Simulation summary

rev-vdW-DF2 on r2SCAN+rVV10 geometries gives one Ti atom on suspended single-layer 1H-MoSe2 with a vacancy cluster of one Mo plus its six nearest-neighbour Se atoms (remark: not checked against measurements; may not be converged; the empty opening is metastable; leaving the opening costs more) an out-of-plane migration barrier through the layer, starting at the deepest site of 0.80 eV. RPBE on r2SCAN+rVV10 geometries gives single Ga adatom on a free-standing pristine 1H-WSe2 monolayer (remark: not checked against measurements) an out-of-plane migration barrier through the layer, starting at the deepest site of 4.15 eV.